Computed values

Crystal  Symmetry  System  Functional  Remark  Conduction-band effective mass [m_0]  experiment
ZB InP  -  -  GGA-PBEsol  -  0.04  electron mass 0.08 m_e (300 K)
zinc-blende AlP  F-43m  -1.5% biaxial strain in the (001) plane  TPSS  -  0.32  -
Cu₂O  Pn-3m, #224  under biaxial strain of +1% in the (001) plane  GGA-PBEsol  -  0.94  unstrained Cu2O (Pn-3m): electron mass 0.96 m_e
Ruddlesden-Popper Ba2SnO4  I4/mmm  +1.6% uniaxial strain along [001]  GGA-PBEsol  -  0.38  -
ScAl₂N₃  I-4m2, #119  -  r²SCAN  -  0.49  -
ScAlN2  R3m  -0.8% uniaxial strain along [1-100]  GGA-PBEsol  doubtful  1.78  -
B₆P  R-3m, #166  under biaxial strain of -1.2% in the (0001) plane  r²SCAN  -  0.36  -
BeZnS2  P3m1  -  rSCAN  -  0.47  -
Cd2SSe  P-4m2  -1.6% biaxial strain in the (001) plane  WC  -  0.07  -
OsSb2  Pnnm  -  LDA  -  0.67  -
Ba₄SeS₃  Pm-3m, #221  -  GGA-PBEsol  -  0.41  -
wurtzite ZnO  -  8 GPa  GLLB-SC  -  0.24  ZnO (P63mc) at ambient pressure: electron mass 0.25 m_e (bare mass, polaron effect removed, cyclotron resonance)